Simulation summary

crystal	space group	case	theory	result
U2ZrS5 (uranium zirconium sulfide)	Pnma	calculated at 300 K	r2SCAN	median mean free path of heat-carrying phonons 41 nm; κ-weighted median phonon speed 2.1 km/s; median lifetime of heat-carrying phonons 17 ps
Zn3Ti2O7 (zinc titanium oxide)	Cmc21	-	r2SCAN	Psp 38.9 μC/cm2; upper bound on the polarization switching barrier 33.6 meV per atom; upper bound to the double-well depth of the polar distortion 24.8 meV per atom; upper limit of the intrinsic coercive field 41.0 MV/cm; nonpolar reference energy per atom above the polar state 24.8 meV per atom